{"formula": "PuTh2O6", "sg": "P-3m1, trigonal", "xc": "DFT-r2SCAN", "Pu spin moment magnitude (with SOC) [Bohr magnetons]": 3.48}
{"formula": "NiTeF6", "sg": "R-3, rhombohedral", "xc": "r2SCAN+U", "Ni spin moment magnitude (with SOC) [Bohr magnetons]": 1.75}
{"formula": "VCoBiO5", "sg": "P-1, triclinic", "xc": "r2SCAN+U", "Co spin moment magnitude (with SOC) [Bohr magnetons]": 2.59}
{"formula": "Al5Yb3O12", "sg": "Ia-3d, cubic", "xc": "DFT-r2SCAN", "Yb spin moment magnitude (with SOC) [Bohr magnetons]": 0.85}